Computed values

Task: estimate the r²SCAN ΔSCF on r²SCAN+rVV10 geometries result for a C atom (bonded to 3 H and C) of intact adsorbed acetic acid on TiSi2(001) (Strukturbericht C54, clean surface) (adsorbed at a surface density of 0.64 × 10¹⁴ per cm²) (remark: not checked against measurements; the thin slab distorts; the surface is metastable, as it has a lower form).
Answer: C 1s XPS chemical shift vs. C bonded to 3 H and C in AcOH vapor with the adsorbate-free substrate's work function added -2.28 eV, initial-state term of ΔEB(C 1s) relative to C bonded to 3 H and C in gaseous AcOH (adsorbate-free work function φ added to the surface EB) 0.01 eV and final-state contribution ΔE_final to the C 1s BE shift from C bonded to 3 H and C in gaseous AcOH (vacuum-referenced by adding the adsorbate-free surface's work function) -2.29 eV